DFT results

Crystal & Space group & Case & Functional & Remark & Result \\
\hline
MgSiBi$_{2}$ & P4/mmm & - & r2SCAN meta-GGA & - & computed band gap E$_{g}$ 0.00 eV \\
Sn$_{2}$VS$_{4}$Se$_{2}$ & C2/m & - & rVV10 & - & mean density of states in a window of roughly ±0.2 eV centred on E$_{F}$ 0.568 states/eV per atom; spin polarisation of the electronic states near the Fermi level 58.31 %; largest on-site spin moment 1.109 Bohr magnetons \\
CaOF & C2/m & (001) biaxial strain, ε = +3.6% & mBEEF & - & computed band gap E$_{g}$ 4.53 eV \\
zinc chloride & - & 2D form, +0.75% in-plane biaxial strain & HSEsol & - & ionization potential (IP) 8.81 eV \\
AlIrTcTa & P4$_{2}$/mmc & - & DFT (PBEsol) & - & formation enthalpy -0.66 eV atom⁻¹ \\
InGa5B2Sb8 & R3m & - & PET-OMat-S (machine-learned potential) & - & single-crystal elastic constant C44 24.68 GPa; Hill-averaged Poisson ratio 0.271; calculated Vickers hardness (empirical relation) 4.064 GPa; isotropic aggregate V$_{P}$ 3.961 km/s; transverse elastic wave velocity in the polycrystal 2.220 km/s; Debye temperature derived from elastic moduli 243.1 K \\
ZnHg$_{4}$Se$_{4}$Te & Imm2 & (001) biaxial strain, ε = +1% & GAM & - & energy difference ΔE with respect to the unstrained lattice 0.601 meV per atom; average in-plane normal stress (+ tensile, − compressive) 0.368 GPa \\
YAgCuIn & F-43m & - & vdW-DF3-opt1 & - & mean density of states in a window of roughly ±0.2 eV centred on E$_{F}$ 0.353 states/eV per atom; ⟨v$_{F}$⟩ 7.046 10⁵ m/s; Hill-averaged shear modulus G$_{H}$ 30.85 GPa; Hill-averaged Young's modulus 83.33 GPa; single-crystal elastic constant C11 119.2 GPa; single-crystal elastic constant C12 79.64 GPa \\
Ag$_{2}$YbLiSb$_{2}$ & P$\bar{3}$m1 & (0001) biaxial strain, ε = -1.5% & DFT (PBEsol) & - & energy difference ΔE with respect to the unstrained lattice 3.754 meV per atom; average in-plane normal stress (+ tensile, − compressive) -1.809 GPa \\
Fe2RuNi2Cu & C2 & spins up-up-down & vdW-DF2 & doubtful & energy referenced to the calculation started from parallel spins 53.04 meV per Fe atom \\
MnAg$_{2}$Sr$_{2}$O$_{2}$Se$_{2}$ & I4/mmm & - & HSE06 hybrid DFT & doubtful: it includes the strain energy of another functional's geometry & formation enthalpy -1.61 eV atom⁻¹ \\
AlAuO$_{2}$ & Pna2$_{1}$ & - & LAK & - & hole eff. mass (directional harmonic avg.) 1.864 m_0 \\